{"compound": "Ba3Ga4O9", "space_group": "P-1, No. 2", "system": "(010) surface plane, terminated by O over 2 Ga, from the bulk band edges", "method": "r²SCAN", "electron affinity (EA) [eV]": 2.4}